* amorphous phase of InGaZnO₄ (270 K/ps quench), Ga atom (bonded to 4 O at 1.78 to 1.89 Å), defect-free quenched configuration #7: r2SCAN with semicore states (remark: such values missed their lab check; a learned potential made the glass) quadrupole coupling C_Q of ⁷¹Ga -20.8 MHz
* Ga₂O₃ with an amorphous structure, Ga atom (bonded to 4 O; 2.69 Å from the defect) at an O vacancy (charge +2; the missing O was bonded to 3 Ga; nearest metals Ga at 2.1 Å, Ga at 2.1 Å, Ga at 2.3 Å, Ga at 2.7 Å and Ga at 3.1 Å): LAK on r2SCAN geometries (remark: such values missed their lab check; a learned potential made the glass) quadrupole coupling C_Q of ⁷¹Ga 14.6 MHz
* amorphous In-Ga-O with In:Ga = 1:1, Ga atom (bonded to 4 O; 3.38 Å from the defect) at an O vacancy holding one H (charge +1; as H on metal; the missing O was bonded to 3 In; nearest metals In at 2.0 Å, In at 2.2 Å, In at 2.5 Å, Ga at 3.4 Å and In at 3.4 Å): HSE06 on r2SCAN geometries (remark: such values missed their lab check; a learned potential made the glass) quadrupole coupling C_Q of ⁷¹Ga 22.6 MHz
* non-crystalline In–Ga–Zn oxide with [In]:[Ga]:[Zn] = 2:2:1, Ga atom (bonded to 4 O at 1.83 to 1.93 Å), defect-free quenched configuration #2: HSE06 on r2SCAN geometries (remark: such values missed their lab check; a learned potential made the glass) quadrupole coupling C_Q of ⁷¹Ga 17.8 MHz
* amorphous In-Ga-O with In:Ga = 1:5, Ga atom (neighbours O at 1.87, 1.91, 2.00 and 2.09 Å; H at 1.59 Å; nearest metal Ga at 3.01 Å; 1.59 Å from the defect) at an O vacancy holding two H (charge 0; as two H on metals; the missing O was bonded to 1 In and 3 Ga; nearest metals Ga at 2.1 Å, Ga at 2.1 Å, In at 2.3 Å, Ga at 2.8 Å and In at 3.5 Å): HSE06 on r2SCAN geometries (remark: such values missed their lab check; a learned potential made the glass) quadrupole coupling C_Q of ⁷¹Ga -26.8 MHz, field-gradient asymmetry η 0.11
* amorphous In-Ga-Zn oxide (In:Ga:Zn = 1:2:1), Ga atom (neighbours O at 1.79, 1.87, 1.89 and 2.01 Å; nearest metal Zn at 2.77 Å; 2.5 Å from the defect) at an O vacancy (charge +2; the missing O was bonded to 3 Ga; nearest metals Ga at 2.5 Å, Ga at 2.7 Å, Ga at 3.3 Å, Zn at 3.3 Å and Zn at 3.4 Å): LAK on r2SCAN geometries (remark: such values missed their lab check; a learned potential made the glass; includes a lasting rearrangement of the glass; the sign means little, as η is near 1) quadrupole coupling C_Q of ⁷¹Ga -28.8 MHz, field-gradient asymmetry η 0.91
* amorphous In-Ga-O with In:Ga = 1:2, Ga atom (bonded to 4 O; to 5 O without the defect; 2.21 Å from the defect) at an O vacancy holding one H (charge +1; as H on metal; the missing O was bonded to 2 In and 2 Ga; nearest metals Ga at 1.8 Å, Ga at 2.2 Å, In at 2.3 Å, In at 2.7 Å and Ga at 3.5 Å): LAK on r2SCAN geometries (remark: such values missed their lab check; a learned potential made the glass; includes a lasting rearrangement of the glass; the sign means little, as η is near 1) quadrupole coupling C_Q of ⁷¹Ga 13.9 MHz
* amorphous In-Ga-Zn oxide (In:Ga:Zn = 1:3:2), Ga atom (bonded to 4 O; 3.93 Å from the defect) at interstitial H (charge -1; as H on metal; nearest metals In at 1.8 Å, Zn at 2.2 Å, Zn at 2.9 Å, Zn at 2.9 Å and Ga at 3.1 Å): HSE06 on r2SCAN geometries (remark: such values missed their lab check; a learned potential made the glass; usually not the lowest form at this charge; includes a lasting rearrangement of the glass) quadrupole coupling C_Q of ⁷¹Ga 10.4 MHz
* amorphous Ga-Zn-O with Ga:Zn = 5:1, Ga atom (with a share of the trapped electrons; neighbours O at 1.88, 1.90 and 1.91 Å; nearest metal Ga at 2.44 Å; 1.65 Å from the defect) at an O vacancy (charge 0; the missing O was bonded to 3 Ga; nearest metals Ga at 1.5 Å, Ga at 1.6 Å, Ga at 2.2 Å, Ga at 3.4 Å and Ga at 3.7 Å): HSE06 on r2SCAN geometries (remark: such values missed their lab check; a learned potential made the glass) quadrupole coupling C_Q of ⁷¹Ga -33.9 MHz, field-gradient asymmetry η 0.25
* non-crystalline In–Ga–Zn oxide with [In]:[Ga]:[Zn] = 1:3:6, Ga atom (neighbours O at 1.79, 1.89 and 1.90 Å; H at 1.62 Å; nearest metal Zn at 3.10 Å; 1.62 Å from the defect) at an O vacancy holding two H (charge 0; as two H on metals; the missing O was bonded to 1 Ga and 3 Zn; nearest metals Ga at 1.9 Å, Zn at 2.0 Å, Zn at 2.0 Å, Zn at 2.3 Å and Ga at 3.4 Å): HSE06 on r2SCAN geometries (remark: such values missed their lab check; a learned potential made the glass; the sign means little, as η is near 1) quadrupole coupling C_Q of ⁷¹Ga -15.2 MHz, field-gradient asymmetry η 0.90